BaGa2Te4 [No. 66], in the SrGa2Te4 lattice
functional: GGA-PBEsol
remark: without LO-TO splitting
top optical phonon: 235 cm⁻¹

Ni2SnO4 [No. 227], in the Ni2GeO4 lattice
functional: PBEsol+U
largest spin moment on one atom: 1.769 μB